{"compound": "Sr3InAlSn2", "space_group": "Imm2, #44", "method": "r2SCAN meta-GGA", "interband ε2 (3 eV)": 12, "interband ε2 (5 eV)": 5.1}